formula; space group; functional; result
ZnNbF6; P-1, triclinic; r2SCAN meta-GGA; "elastic shear modulus 17.9 GPa; Young's modulus of elasticity 41.4 GPa; negative ratio of transverse to axial strain 0.16; theoretical density 4.13 g/cc; bulk modulus 15.2 GPa; elastic anisotropy (universal index) 5.4"
Ce3CCl5; C2/c; r2SCAN+U; barycentre of the filled part of the Cl 3p band referenced to the valence band edge Ev -4.64 eV
AgCoIrF6; P-31c, trigonal; r2SCAN+U; "average Bader charge of Ag 0.85 e; average Bader charge of Co 1.55 e; average Bader charge of Ir 1.71 e; average Bader charge of F -0.69 e"
ScHfPd6; P4/mmm, tetragonal; r2SCAN meta-GGA; "elastic shear modulus 83.2 GPa; Young's modulus of elasticity 216 GPa; negative ratio of transverse to axial strain 0.30; theoretical density 11.4 g/cc; bulk modulus 177 GPa; elastic anisotropy (universal index) 0.34"
SrLa3Au4; P4/mmm, tetragonal; r2SCAN meta-GGA; "Im ε_inter at ħω = 3 eV 3.4; Im ε_inter at ħω = 5 eV 8.0"
CuCrVS4; Imma, orthorhombic; r2SCAN meta-GGA; "copper 3d density of states at the Fermi energy per eV per copper atom 0.25; chromium 3d density of states at the Fermi energy per eV per chromium atom 0.18; vanadium 3d density of states at the Fermi energy per eV per vanadium atom 1.00; sulfur 3p density of states at the Fermi energy per eV per sulfur atom 0.20"
RbNaPu2I8; P2/m, monoclinic; r2SCAN+U; barycentre of the filled part of the I 5p band referenced to the valence band edge Ev -1.39 eV
Sc3CoGa3; C2/m; r2SCAN meta-GGA; "scandium 3d density of states at the Fermi energy per eV per scandium atom 0.64; cobalt 3d density of states at the Fermi energy per eV per cobalt atom 0.72; gallium 4s density of states at the Fermi energy per eV per gallium atom 0.011; gallium 4p density of states at the Fermi energy per eV per gallium atom 0.22"
Sc4Pd5In; P4/mmm, tetragonal; r2SCAN meta-GGA; theoretical band gap Eg 0.0 eV
C10H12ClF6N4OPPtS; P-1, triclinic; r2SCAN+rVV10; "mean Bader basin volume V_Bader of S 10.2 Å³; mean Bader basin volume V_Bader of Cl 30.7 Å³; mean Bader basin volume V_Bader of F 14.7 Å³"
BaNi2Cu; R3m; r2SCAN meta-GGA; V/N 20 A^3/atom
Y2TaNbGe2; P-4m2; r2SCAN meta-GGA; "yttrium 4d density of states at the Fermi energy per eV per yttrium atom 0.35; tantalum 5d density of states at the Fermi energy per eV per tantalum atom 0.44; niobium 4d density of states at the Fermi energy per eV per niobium atom 0.42; germanium 4s density of states at the Fermi energy per eV per germanium atom 0.005; germanium 4p density of states at the Fermi energy per eV per germanium atom 0.060"